Simulation summary

Crystal & Symmetry & Case & Theory & Remark & Energy of formation [eV/atom] \\
\hline
PbSn & Pm$\bar{3}$m & - & PW91 & doubtful: it includes the strain energy of another functional's geometry & 0.08 \\
CaSrTi$_{2}$O$_{6}$ & P4/mmm & - & revTPSS & doubtful: it includes the strain energy of another functional's geometry & -3.15 \\
Sn2PbSi & R3m & - & DFT-PBE & - & 0.21 \\
Cd$_{2}$SnZnO$_{4}$ & Pmm2 & - & PBE+D3(BJ) & - & -1.14 \\
YCu$_{3}$S$_{3}$ & R$\bar{3}$ & - & SevenNet-0 (machine-learned potential) & - & -0.85 \\
SnGeBi4Se4Te4 & - & sheet & PET-OMat-S (machine-learned potential) & - & -0.26 \\
strontium nitride bromide & R$\bar{3}$m & - & DFT-PBE & - & -1.33 \\
Ga$_{3}$InP$_{4}$ & Cm & - & revPBE+D3(BJ) & doubtful: it includes the strain energy of another functional's geometry & -0.30 \\
Ga$_{3}$BAs$_{3}$Sb & Cm & - & PBE+D3(BJ) & - & -0.01 \\
NiFe & Pm$\bar{3}$m & - & DFT-PBE & - & 0.08 \\
GeSiCSn & P3m1 & - & r2SCAN+rVV10 & doubtful: it includes the strain energy of another functional's geometry & 0.35 \\
BaTaNb$_{2}$O$_{6}$ & Cm & - & BLYP & doubtful: it includes the strain energy of another functional's geometry & -2.39 \\
Al$_{2}$TaSbO$_{8}$ & Cm & - & DFT-PBEsol & - & -2.51 \\
NiPtAg$_{2}$Cu$_{4}$ & P4/mmm & - & vdW-DF & doubtful: it includes the strain energy of another functional's geometry & 0.13 \\
RuCoNiSi$_{6}$ & I4mm & - & DFT-r2SCAN & - & -0.37 \\
Ga$_{2}$InAs$_{3}$ & Imm2 & - & DFT-PBE & - & -0.30 \\